* Mn2FePtNi4 (space group Cmmm): WC (remark: doubtful: it includes the strain energy of another functional's geometry) excess enthalpy over a mechanical mixture of Cmmm Mn3PtNi4 and Cmmm Fe3PtNi4 15.83 meV per atom